First-principles data

According to DFT-HSE06, a technetium substitutional on silicon in alpha-quartz silica in P3221, #154 (+2 charge state, S = 1/2, symmetry close to C2) has a combined contribution of all oxygen atoms to the net spin magnetisation of 0.33 electrons, a combined contribution of all silicon atoms to the net spin magnetisation of 0.01 electrons and a combined contribution of all technetium atoms to the net spin magnetisation of 0.66 electrons.